Simulation summary

Crystal & Symmetry & System & Method & Surface energy [J/m²] \\
\hline
MnV$_5$O$_{12}$ & C2 & (100)-oriented surface, top layer 3 O, then O, 2 V and 2 O & r²SCAN & 0.71 \\
CaCu2P2 & I4/mmm & (101) surface, ending in P over Cu & r²SCAN & 0.73 \\